Q: What does r²SCAN give for an Ag_Cu center in tetragonal Rh3Cu [I4/mmm, No. 139] (substitution level 1/8)?
A: The density of states within about 0.4 eV of the Fermi level is 1.163 states/eV per atom.

Task: estimate the r²SCAN+SOC result for a neutral S vacancy (site 1 of 2) in BaHf4S8 [R-3m] (26-atom cell, from the pure elements) (remark: doubtful: it includes the strain energy of another functional's geometry).
Answer: defect formation energy 4.51 eV

Q: What does PBEsol+D3 give for tetragonal BaMgO2 [P4/nmm, No. 129] (remark: doubtful)?
A: The hole mass (harmonic mean over directions) is 1.496 m_e.

Task: estimate the r²SCAN-L result for a Ti_Zr center in trigonal Hf3Zr3FeBi2 [P31m, No. 157] (substitution level 1/9).
Answer: density of states within about 0.4 eV of the Fermi level 0.825 states/eV per atom

Q: What does r²SCAN give for the monoclinic Sr2ZnO3(0 0 1) surface [C2/c, No. 15] (t_film = 17.7 Å)?
A: The ionization potential is 4.60 eV.

Q: What does TM give for a neutral P_i center in trigonal ScNi2P2 [P-3m1, No. 164] (supercell of 30 atoms)?
A: The density of states within about 0.4 eV of the Fermi level is 0.597 states/eV per atom.

Task: estimate the PBEsol result for a (110) slab of PtHg (thickness ~8 Å, Mn replacing the outermost Hg atoms).
Answer: density of states within about 0.2 eV of the Fermi level 0.445 states/eV per atom, spin polarisation near the Fermi level -36.97 % and largest spin moment on one atom 4.255 μB

Q: What does LDA give for a neutral Cs vacancy in Cs2SnHg2Te4 [P-1] (36-atom cell, from the pure elements) (remark: doubtful: it includes the strain energy of another functional's geometry)?
A: The defect formation energy is 2.71 eV.

Task: estimate the PBEsol result for the (100) surface of Mg2ZrRh [I4/mmm] (6.4 Å film).
Answer: surface energy 1.33 J/m²

Task: estimate the PBEsol result for the monoclinic RhSnTe(1 1 0) surface [P2_1/c, No. 14] (t_film = 8.8 Å).
Answer: surface energy 1.19 J/m²

Q: What does PBEsol give for the monoclinic KTiPSe5(1 1 0) surface [C2/m, No. 12] (t_film = 13.5 Å)?
A: The electron affinity is 4.71 eV.

Q: What does HSE06 give for a P_Ni center in hexagonal BaNiO3 [P6_3mc, No. 186] (P doping level: 25%)?
A: The computed widest gap near the Fermi level is 1.486 eV, the net spin moment of the cell is 1 μB and the largest spin moment on one atom is 0.999 μB.

Q: What does r²SCAN give for a (11-20) slab of TlCdInBr6 (thickness ~10 Å, Cl replacing the outermost Br atoms)?
A: The electron affinity is 4.00 eV.

Q: What does HSE06 give for a neutral V_La center in orthorhombic CaLaAgSi3 [Fmmm, No. 69] (relative to the pure elements, supercell of 24 atoms) (remark: doubtful: it includes the strain energy of another functional's geometry)?
A: The defect formation energy is 3.97 eV.

Task: estimate the MS-B86bl result for MoPt2S5Te [Cm] (remark: doubtful).
Answer: mean electron mass 0.35 electron masses

Q: What does PBEsol give for the tetragonal KCdAs(1 0 0) surface [P4/nmm, No. 129] (t_film = 4.5 Å)?
A: The electron affinity is 2.13 eV.